Task: estimate the rev-vdW-DF2//r2SCAN+rVV10 result for the reaction Br* + H* → HBr (ligand's removal by adsorbed hydrogen; following HBr → Br* + H*) on uncovered Ru(0001) surface (1.01 nm² supercell) (remark: not checked against measurements).
Answer: net reaction energy to the desorbed, separated products 2.69 eV, ΔE$_{r}$ to the adsorbed product state, prior to desorption 2.22 eV and energy of desorption of the gaseous product 0.47 eV

Task: estimate the optB88-vdW//r2SCAN+rVV10 result for the reaction HfCl4 → HfCl4* (between the inhibitors) at a full inhibitor layer of trimethoxy(propyl)silane (bound by Si(nPr)(OMe)3 → SiC5H13O2* + CH2O* + ½ H2; 2.0 per nm²), less one molecule per cell, on clean (110) surface of molybdenum (surface cell area 1.54 nm²) (remark: not checked against measurements).
Answer: reaction energy to the adsorbed products, relative to the separated reactants -2.78 eV

Task: estimate the ωB97M-V//r2SCAN+rVV10 result for the reaction O-H* + Hf(NEtMe)4 → O-Hf(NEtMe)3* + HNEtMe (Hf(NEtMe)4 = tetrakis(ethylmethylamido)hafnium) at a full inhibitor layer of (dimethylamino)trimethylsilane (bound by SiMe3(NMe2) + H* → SiC3H9* + C2H7N; 2.8 per nm²), less one molecule per cell, on amorphous SiO$_{2}$ with 4.1×10¹⁴ OH/cm² (surface cell area 1.45 nm²) (remark: not checked against measurements; one patch of a glass that a learned potential made; the slab has a lower form).
Answer: reaction energy to the adsorbed products, relative to the separated reactants -2.04 eV and E(separated products) − E(separated reactants) -1.11 eV

Task: estimate the optB88-vdW//rev-vdW-DF2 result for the reaction Al(acac)I* → AlI* + acac* on Al/Ir-terminated IrAl(110) (acac: acetylacetonate) (remark: this method puts whole depositions too far uphill).
Answer: reaction energy for separately adsorbed reactants and products 0.99 eV

Q: What does RPBE//rev-vdW-DF2 give for breakdown of CH$_{3}$C(C)O already adsorbed on rhodium (111) into CH$_{3}$CO* and adsorbed C (remark: not checked against measurements)?
A: The reaction energy for separately adsorbed reactants and products is -0.11 eV.

Task: estimate the r2SCAN+rVV10//rev-vdW-DF2 result for the reaction Cu(acac)* + H* → Cu* + Hacac* on Cu(111) (Hacac: acetylacetone (enol), acac: acetylacetonate) (remark: this method puts whole depositions too far uphill).
Answer: reaction energy for separately adsorbed reactants and products 0.80 eV

Q: What does rev-vdW-DF2 give for the formation of adsorbed 1,3-cyclohexadiene and O* from cyclo[CH(O)CHCH$_{2}$CH$_{2}$CHCH]* on Ir(211) (chd: 1,3-cyclohexadiene) (remark: not checked against measurements)?
A: The reaction energy for separately adsorbed reactants and products is -1.53 eV.

Q: What does rev-vdW-DF2 give for the reaction between adsorbed CH and one oxygen adatom giving adsorbed OH and a carbon adatom on the (0001) face of cobalt (remark: not checked against measurements)?
A: The reaction energy for separately adsorbed reactants and products is 0.59 eV.